Simulation summary

Formula & Symmetry & Method & Line resistivity at 8 nm linewidth and 300 K (square cross-section, r2SCAN with any spin-orbit coupling correction) [μΩ·cm] & τ$_{Drude}$ (300 K, r2SCAN, SOC-corrected where applicable) [fs] & Electrical resistivity due to phonon scattering at 77 K in the Ziman approximation, using r2SCAN with any correction for spin-orbit interaction [μΩ·cm] & Bare plasma frequency from the r2SCAN functional, after any correction for spin-orbit effects [eV] & Phonon-limited TCR at room temperature (r2SCAN, including any SOC correction) [% per K] & Resistivity anisotropy ρ$_{max}$/ρ$_{min}$ \\
\hline
Ni$_{2}$LaB$_{2}$ & #15 & DFT (r2SCAN) & 69.5 & 9.5 & 6.96 & 3.04 & 0.413 & 1.49 \\